{"compound": "MoWS4", "space_group": "P-6m2", "system": "neutral antisite molybdenum on the sulfur sublattice (next to 3 Mo), -1% biaxial (0001) strain, 24-atom supercell, elemental reference states", "method": "rev-vdW-DF2", "defect formation enthalpy ΔH_f [eV]": 5.17}
{"compound": "ZrTi3O8", "space_group": "Cmmm", "system": "(100) surface, 9.9 Å film", "method": "PBE0", "calculated energy band gap [eV]": 3.73}